DFT results

δ-Pd2Al3, J ∥ [11-20] on (0001), single crystal, Fuchs-Sondheimer-type diffuse surfaces with p = 0; r²SCAN + a Boltzmann size-effect model (remark: not checked against measurements; its bulk resistivity comes from a calculation that missed its lab check); square-wire resistivity at 295 K and 5 nm linewidth: 30.0 μΩ·cm; square-wire resistivity at 295 K and 10 nm linewidth: 17.9 μΩ·cm; square-wire resistivity at 295 K and 20 nm linewidth: 11.7 μΩ·cm
scandium digermanide (Cmcm), (011)-oriented single crystal, current in the (011) plane at 90° to [100], completely diffuse boundary scattering at the surfaces; r²SCAN + a Boltzmann size-effect model (remark: not checked against measurements; its bulk resistivity comes from a calculation that missed its lab check); square-wire resistivity at 295 K and 5 nm linewidth: 73.5 μΩ·cm; square-wire resistivity at 295 K and 10 nm linewidth: 50.9 μΩ·cm; square-wire resistivity at 295 K and 20 nm linewidth: 39.9 μΩ·cm
CaAg (Cmcm), averaged over orientations, single crystal with fully diffuse surfaces; r²SCAN + a Boltzmann size-effect model (remark: not checked against measurements; its bulk resistivity comes from a calculation that missed its lab check); square-wire resistivity at 295 K and 5 nm linewidth: 42.7 μΩ·cm; square-wire resistivity at 295 K and 10 nm linewidth: 27.4 μΩ·cm; square-wire resistivity at 295 K and 20 nm linewidth: 19.5 μΩ·cm; square-wire resistivity at 295 K and 50 nm linewidth: 14.7 μΩ·cm
Li2PtGa (F-43m), (001) top surface, current in that plane and perpendicular to [110], single crystal with fully diffuse surfaces; r²SCAN + a Boltzmann size-effect model (remark: not checked against measurements; its bulk resistivity comes from a calculation that missed its lab check); square-wire resistivity at 295 K and 5 nm linewidth: 24.6 μΩ·cm; square-wire resistivity at 295 K and 10 nm linewidth: 16.5 μΩ·cm; square-wire resistivity at 295 K and 20 nm linewidth: 12.4 μΩ·cm
scandium monogermanide (Cmcm), J ∥ [100] on (011), single crystal, Fuchs-Sondheimer-type diffuse surfaces with p = 0; r²SCAN + a Boltzmann size-effect model (remark: not checked against measurements; its bulk resistivity comes from a calculation that missed its lab check); square-wire resistivity at 295 K and 5 nm linewidth: 202 μΩ·cm; square-wire resistivity at 295 K and 10 nm linewidth: 131 μΩ·cm; square-wire resistivity at 295 K and 20 nm linewidth: 95.0 μΩ·cm
CaCu5-type LaCu5 (P6/mmm), grain-boundary-free, perfectly rough surfaces (p = 0), orientationally averaged; r²SCAN + a Boltzmann size-effect model (remark: not checked against measurements; its bulk resistivity comes from a calculation that missed its lab check; the phonons aren't converged); square-wire resistivity at 295 K and 5 nm linewidth: 51.4 μΩ·cm; square-wire resistivity at 295 K and 10 nm linewidth: 39.1 μΩ·cm; square-wire resistivity at 295 K and 20 nm linewidth: 32.9 μΩ·cm; square-wire resistivity at 295 K and 50 nm linewidth: 29.4 μΩ·cm
Ti2AlC MAX phase, (10-11)-oriented single crystal, current in the (10-11) plane at 90° to [-12-10], completely diffuse boundary scattering at the surfaces; r²SCAN + a Boltzmann size-effect model (remark: not checked against measurements; its bulk resistivity comes from a calculation that missed its lab check); square-wire resistivity at 295 K and 5 nm linewidth: 102 μΩ·cm; square-wire resistivity at 295 K and 10 nm linewidth: 67.3 μΩ·cm; square-wire resistivity at 295 K and 20 nm linewidth: 49.4 μΩ·cm
Ta (Im-3m), (111) top surface, current along [10-1], single crystal with fully diffuse surfaces; r²SCAN + a Boltzmann size-effect model (remark: not checked against measurements); square-wire resistivity at 295 K and 5 nm linewidth: 22.2 μΩ·cm; square-wire resistivity at 295 K and 10 nm linewidth: 17.9 μΩ·cm; square-wire resistivity at 295 K and 20 nm linewidth: 15.8 μΩ·cm
hexagonal pentatitanium trisilicide, (0001)-oriented single crystal, current in the (0001) plane at 90° to [11-20], completely diffuse boundary scattering at the surfaces; r²SCAN + a Boltzmann size-effect model (remark: not checked against measurements; its bulk resistivity comes from a calculation that missed its lab check); square-wire resistivity at 295 K and 5 nm linewidth: 111 μΩ·cm; square-wire resistivity at 295 K and 10 nm linewidth: 84.4 μΩ·cm; square-wire resistivity at 295 K and 20 nm linewidth: 71.9 μΩ·cm
ZrAu3 (Pmmn), upper face (100), I along [001], single grain, diffuse surfaces (p = 0), lattice parameters with a less than b; r²SCAN + a Boltzmann size-effect model (remark: not checked against measurements; its bulk resistivity comes from a calculation that missed its lab check); square-wire resistivity at 295 K and 5 nm linewidth: 78.3 μΩ·cm; square-wire resistivity at 295 K and 10 nm linewidth: 60.1 μΩ·cm; square-wire resistivity at 295 K and 20 nm linewidth: 50.9 μΩ·cm
YCo2Si2 (I4/mmm), J ∥ [010] on (100), single crystal, Fuchs-Sondheimer-type diffuse surfaces with p = 0; r²SCAN + a Boltzmann size-effect model (remark: not checked against measurements; its bulk resistivity comes from a calculation that missed its lab check); square-wire resistivity at 295 K and 5 nm linewidth: 54.4 μΩ·cm; square-wire resistivity at 295 K and 10 nm linewidth: 35.9 μΩ·cm; square-wire resistivity at 295 K and 20 nm linewidth: 26.1 μΩ·cm
CrB-type vanadium monoboride (Cmcm), (100)-oriented single crystal, current in the (100) plane at 90° to [001], completely diffuse boundary scattering at the surfaces; r²SCAN + a Boltzmann size-effect model (remark: not checked against measurements; its bulk resistivity comes from a calculation that missed its lab check); square-wire resistivity at 295 K and 5 nm linewidth: 29.7 μΩ·cm; square-wire resistivity at 295 K and 10 nm linewidth: 19.2 μΩ·cm; square-wire resistivity at 295 K and 20 nm linewidth: 13.8 μΩ·cm
vanadium aluminum carbide MAX phase, (10-11)-oriented single crystal, current in the (10-11) plane at 90° to [-12-10], completely diffuse boundary scattering at the surfaces; r²SCAN + a Boltzmann size-effect model (remark: not checked against measurements; its bulk resistivity comes from a calculation that missed its lab check); square-wire resistivity at 295 K and 5 nm linewidth: 130 μΩ·cm; square-wire resistivity at 295 K and 10 nm linewidth: 94.3 μΩ·cm; square-wire resistivity at 295 K and 20 nm linewidth: 76.1 μΩ·cm
PtAg3 (Pm-3m), (111)-oriented single crystal, current in the (111) plane at 90° to [10-1], completely diffuse boundary scattering at the surfaces; r²SCAN + a Boltzmann size-effect model (remark: not checked against measurements; its bulk resistivity comes from a calculation that missed its lab check); square-wire resistivity at 295 K and 5 nm linewidth: 24.0 μΩ·cm; square-wire resistivity at 295 K and 10 nm linewidth: 13.4 μΩ·cm; square-wire resistivity at 295 K and 20 nm linewidth: 7.99 μΩ·cm
D022 tantalum trialuminide, (001) surface orientation, in-plane transport direction orthogonal to [100], no grain boundaries, purely diffuse surface scattering, D0_22-ordered tetragonal phase; r²SCAN + a Boltzmann size-effect model (remark: not checked against measurements; its bulk resistivity comes from a calculation that missed its lab check); square-wire resistivity at 295 K and 5 nm linewidth: 143 μΩ·cm; square-wire resistivity at 295 K and 10 nm linewidth: 85.2 μΩ·cm; square-wire resistivity at 295 K and 20 nm linewidth: 55.1 μΩ·cm
B2 NiAl (Pm-3m), (001) top surface, current in that plane and perpendicular to [100], single crystal with fully diffuse surfaces; r²SCAN + a Boltzmann size-effect model (remark: not checked against measurements; its bulk resistivity comes from a calculation that missed its lab check); square-wire resistivity at 295 K and 5 nm linewidth: 20.1 μΩ·cm; square-wire resistivity at 295 K and 10 nm linewidth: 13.6 μΩ·cm; square-wire resistivity at 295 K and 20 nm linewidth: 9.79 μΩ·cm